compound; space group; functional; formation energy [eV/atom]
sodium tantalum niobium oxide (Na2TaNb5O16); P1, triclinic; SevenNet-0 (machine-learned potential); -2.59